DFT results

Calculations on rhombohedral ZrRuN₂ (R3̄m) with rev-vdW-DF2 (remark: doubtful: it includes the strain energy of another functional's geometry) yield a ΔH_f of -0.96 eV atom⁻¹.
With DFT (LDA), we obtain for trigonal AgInSn (P3m1) a density of states within about 0.2 eV of the Fermi energy of 0.391 states/eV per atom and an average v_F of 10.26 10⁵ m/s.
With PET-OMat-S (machine-learned potential), we obtain for CoNi3 (I4/mmm) a ΔH_f of 0.00 eV atom⁻¹.
Calculations on monoclinic Cr5Te8 (C2/m) with DFT-PBEsol yield a density of states within about 0.4 eV of the Fermi energy of 0.419 states/eV per atom, a near-E_F spin polarization of 58.42 % and a highest spin moment of any atom of 2.884 Bohr magnetons.
With DFT-PBE, we obtain for the (100) facet of tetragonal LaNiBN (P4/nmm) (7.5 Å thick) an average nearest-neighbor distance ⟨d_NN⟩ of 1.864 Å, a film thickness measured between the outermost atomic centers of 5.619 Å and a minimum interatomic distance of 1.386 Å.
Calculations on arsenic replacing germanium (next to 3 Ge and 1 Si) in monoclinic SiGe (Cm) (substitution level 1/18) with DFT-PBE yield a unit-cell edge length a of 13.16 Å, a b lattice parameter of 3.963 Å, a length of lattice vector c of 5.625 Å, an average distance from the impurity site to the 4 nearest atoms of 2.511 Å and a change in cell volume per atom of -0.026 %.
Calculations on a 2D form of orthorhombic ZrGeTe₄ (Cmc2₁) (1-layer) with DFT-HSE06 yield an ionization potential (IP) of 5.10 eV.
Calculations on the (112̄0) facet of hexagonal NiFe (P6̄m2) (8.6 Å thick) with DFT-PBEsol (remark: doubtful) yield a near-E_F spin polarization of -70.64 %.
Calculations on neutral interstitial boron in trigonal Ti₂HfCN₂ (P3m1) (24-atom cell, μ_i = μ_i(pure element)) with vdW-DF2 (remark: doubtful: it includes the strain energy of another functional's geometry) yield a defect formation enthalpy ΔH_f of 4.34 eV.
With DFT (LDA), we obtain for iodine replacing tellurium (next to 3 W) in hexagonal TaWTe₄ (P6̄m2) (with 6.25% iodine) (remark: doubtful: the cells may differ in a second way, such as a distortion that only some of them made, so their differences needn't come from the stated change) a density of states within about 0.4 eV of the Fermi energy of 0.447 states/eV per atom.
Calculations on the (112̄0) facet of trigonal NbAlMo (P3m1) (11.3 Å thick) with r2SCAN+SOC yield a density of states within about 0.2 eV of the Fermi energy of 0.692 states/eV per atom.
With DFT-PBEsol, we obtain for the (010) surface of Cd2SnO4 (Pbam) (5.0 Å film) a surface formation energy of 0.94 J/m².